Calculated properties

LAK on r2SCAN geometries predicts that an In atom (bonded to 5 O; 3.19 Å from the defect) at an O vacancy (charge +2; the missing O was bonded to 2 In and 1 Ga; nearest metals In at 2.3 Å, In at 2.5 Å, Ga at 3.0 Å, In at 3.2 Å and Ga at 3.4 Å) in non-crystalline InGaZnO4 (remark: such values missed their lab check, which had only other elements; a learned potential made the glass) has a quadrupole coupling C_Q of ¹¹⁵In of -224 MHz.
DFT-PBEsol gives the B step (close-packed, with a triangular microfacet) on the (111) surface of NiSi2 (fluorite structure, unreconstructed, terrace ending in a whole Si-Ni-Si layer, one layer high, from the vicinal (110) surface with terraces 4.4 Å wide, second lowest-energy edge termination in PBEsol at midway chemical potentials, whose least coordinated atom is Ni with 4 neighbours, with 1 fewer Si atom per period than the crystal and its terraces would have, for the Si atom with 8 neighbours within 2.80 Å) an outward displacement from the bulk site (normal to the vicinal surface) of 0.04 Å and a mean change in its bond lengths from the bulk of -0.2 %.